Computed values

Sr3AlSb3 (Cmce), Co on Al's site by HSE06 -> (-/0) thermodynamic transition level above the valence band edge 0.13 eV, (-/0) thermodynamic transition level below the conduction band edge 0.89 eV